Simulation summary

According to HSE06, Zn substituting for Cu (next to 2 Cu and 10 Pt) in Pt2Cu in C2/m (25% Zn) has a density of states within about 0.4 eV of the Fermi level of 0.516 states/eV per atom.

At the HISS level, SrMg4 in I4/m shows a calculated band gap of 0.00 eV.